{"compound": "hexagonal Mg14NbBi", "space_group": "P-6m2, No. 187", "system": "neutral magnesium vacancy (VMg) (next to 1 Bi, 10 Mg and 1 Nb), supercell of 48 atoms", "method": "DFT-r2SCAN", "mean radial displacement of the defect's first coordination shell (positive outward) [angstrom]": -0.031, "maximum host-atom displacement Δr_max [angstrom]": 0.132}
{"compound": "orthorhombic K7NbAs4", "space_group": "Pmn21, No. 31", "system": "neutral potassium vacancy (VK) (11-fold site), supercell of 24 atoms", "method": "DFT-r2SCAN", "mean radial displacement of the defect's first coordination shell (positive outward) [angstrom]": -0.201, "maximum host-atom displacement Δr_max [angstrom]": 1.107}
{"compound": "hexagonal AgGa3Al", "space_group": "P63mc, No. 186", "system": "neutral silver vacancy (VAg), supercell of 40 atoms", "method": "DFT-r2SCAN", "mean radial displacement of the defect's first coordination shell (positive outward) [angstrom]": -0.078, "maximum host-atom displacement Δr_max [angstrom]": 0.163}
{"compound": "monoclinic Ga2Al3BAs6", "space_group": "Pm, No. 6", "system": "neutral gallium vacancy (VGa) (site 1 of 2), supercell of 24 atoms", "method": "DFT-r2SCAN", "remark": "doubtful: the cell, or its vacuum, may be too small for this result", "mean radial displacement of the defect's first coordination shell (positive outward) [angstrom]": 0.110, "maximum host-atom displacement Δr_max [angstrom]": 0.636}
{"compound": "Cs2LuAgCl6", "space_group": "Fm-3m", "system": "neutral Lu vacancy, 40-atom cell", "method": "DFT-r2SCAN", "mean radial displacement of the defect's first coordination shell (positive outward) [angstrom]": 0.334, "maximum host-atom displacement Δr_max [angstrom]": 0.334}
{"compound": "monoclinic calcium metatantalate", "space_group": "C2/m, No. 12", "system": "neutral tantalum vacancy (VTa), supercell of 36 atoms", "method": "DFT-HSE06", "mean radial displacement of the defect's first coordination shell (positive outward) [angstrom]": -0.230, "maximum host-atom displacement Δr_max [angstrom]": 1.593}
{"compound": "cubic Ag3InTiSe4", "space_group": "P-43m, No. 215", "system": "neutral silver-on-titanium antisite (AgTi), supercell of 36 atoms", "method": "DFT-r2SCAN", "mean radial displacement of the defect's first coordination shell (positive outward) [angstrom]": 0.269, "maximum host-atom displacement Δr_max [angstrom]": 0.269}
{"compound": "tetragonal MgZr2Rh", "space_group": "P4mm, No. 99", "system": "neutral magnesium vacancy (VMg), supercell of 32 atoms", "method": "DFT-r2SCAN", "mean radial displacement of the defect's first coordination shell (positive outward) [angstrom]": -0.005, "maximum host-atom displacement Δr_max [angstrom]": 0.147}